First-principles data

[PBEsol + defect scattering theory] CoSi2 (Fm-3m, No. 225), Ni on Co's site near Co on Si's site (remark: not checked against measurements): residual resistivity in the dilute limit = 25.1 μΩ cm per at.%
[r2SCAN + defect scattering theory] Al3Zr (I4/mmm, No. 139), vacancy–carbon defect pair (V_Al–C_i), vacancy on the 4d Al site, in a hole beside the vacant site, D023 structure (remark: not checked against measurements): residual resistivity in the dilute limit (averaged over directions) = 26.8 μΩ cm per at.%, residual resistivity in the dilute limit (along a) = 21.5 μΩ cm per at.%, residual resistivity in the dilute limit (along c) = 37.5 μΩ cm per at.%